Ga$_3$Al$_2$AsP$_3$Sb (#5) by HSE06 -> mean P–neighbor distance (4 nearest neighbors) 2.393 Å, mean As–neighbor distance (4 nearest neighbors) 2.464 Å
Hf$_2$ZrNbN$_4$ (#166), (11$\bar{2}$0) slab, 4.7 Å slab by MS-B86bl -> theoretical E$_g$ 0.00 eV
Zr$_2$PtSi$_2$ (#127), (100) slab, 12.7 Å slab by r2SCAN+SOC -> work function φ 3.55 eV
Ta$_{13}$Cr$_3$ (#38), Vac$_{Ta}^{×}$ center (site 3 of 7), tantalum-rich, 32 atoms/cell by vdW-DF2 (remark: doubtful: it includes the strain energy of another functional's geometry) -> formation enthalpy 2.14 eV
LaTa$_2$Ir$_2$ (#139), Ir$_{Ta}^{×}$ center, 25-atom cell, μ$_i$ = μ$_i$(pure element) by PBEsol -> formation enthalpy 0.70 eV
SrAs$_3$ (#12) by rMS-RPBEl -> density of states within about 0.4 eV of the Fermi energy 0.097 states/eV per atom
LiSrBO3 (P21/c) by PBEsol -> theoretical max. energy gap near E$_F$ 4.478 eV, theoretical HOMO-LUMO energy gap ΔE$_{HL}$ 4.478 eV [experiment: LiSrBO3 (P21/c): optical gap = 5.81 eV (powder, sol-gel phosphor host, Gd-doped samples studied, diffuse reflectance)]
Mg$_3$BN$_3$ (#123), P$_{B}$ center, 1 out of 8 by LDA (remark: doubtful: it includes the strain energy of another functional's geometry) -> substitutional energy 1.77 eV
Tl$_2$MnCl$_2$Br$_4$ (#139), (101) slab, 5.7 Å slab by PBEsol+SOC -> largest on-site spin moment 2.942 μB, highest atom-resolved orbital moment m$_L$ in absolute value 0.034 μB
Fe$_6$PtNi$_2$ (#12) by PBEsol -> minimum atomic pair distance r$_{min}$ 2.439 Å
B$_2$CS (#122), (110) slab, 10.2 Å slab by LDA (remark: doubtful: it includes the strain energy of another functional's geometry) -> surface energy σ 2.00 J m-2
Ca$_2$Ag (#139), (100) slab, 5.5 Å slab by HSE06 -> work function φ 3.16 eV
β-KSiH$_3$, Vac$_{Si}^{×}$ center, supercell size: 40 atoms by r²SCAN -> theoretical max. energy gap near E$_F$ 1.777 eV, theoretical HOMO-LUMO energy gap ΔE$_{HL}$ 1.777 eV
RbMnVBr6 (P312), (11-20) surface, 13.3 Å film by r²SCAN -> largest on-site spin moment 4.602 μB
Ta$_2$Mo$_4$C$_3$ (#12), Vac$_{C}^{×}$ center (next to 2 Mo and 4 Ta), 27-atom cell, μ$_i$ = μ$_i$(pure element) by rMS-RPBEl (remark: doubtful: it includes the strain energy of another functional's geometry) -> formation enthalpy 2.01 eV
Ag2Cu3NiSn2 (Pmm2), neutral Cu-on-Sn antisite (site 1 of 2), 32-atom cell by HISS -> density of states within about 0.4 eV of the Fermi energy 0.263 states/eV per atom